compound  system  functional  remark  mass-weighted displacement ΔQ between charge states +3 and +1 [amu^½ Å]
Ga interstitial near the amorphous Al2O3/amorphous InGaZn4O7 interface  on the a-Al2O3 side, 4.6 Å from interface 2, bonds to O: 4 at charge +3, 1 at charge +1  HSE06  one site in one model; one charge is only metastable; includes a wider rearrangement of the stack; the defect moves or rebonds away from this site; not converged with the cell's size; its depth differs with its charge; this method missed its lab check; includes rebonding  42.5